| compound | symmetry | system | functional | calculated width of the largest electronic gap close to E<sub>F</sub> [eV] | calculated gap between the highest occupied and lowest unoccupied levels [eV] |
|---|---|---|---|---|---|
| trigonal ordered BeZn<sub>2</sub>S<sub>0.5</sub>Se<sub>2.5</sub> | P3m1, trigonal | - | mTASK | 3.473 | 3.473 |
| YZnPS | - | sheet | HLE17 | 1.719 | 1.719 |